| Compound | Space group | System | Theory | Result |
|---|---|---|---|---|
| Fe<sub>2</sub>NF | R-3m | - | GGA-PBEsol | density of states within about 0.2 eV of the Fermi level 0.629 states/eV per atom; mean Fermi velocity 2.250 10⁵ m/s; spin polarisation near the Fermi level -49.83 %; largest spin moment on one atom 1.409 μB |
| TiTaCSi | R3m | at 1.5 gigapascals | GGA-PBE | density of states within about 0.2 eV of the Fermi level 0.581 states/eV per atom; mean Fermi velocity 4.396 10⁵ m/s |